{"formula": "W3ZrSe8", "sg": "Pmm2", "case": "[001] axis strained uniaxially by -1%", "xc": "GGA-PBEsol", "calculated band gap [eV]": 0.00}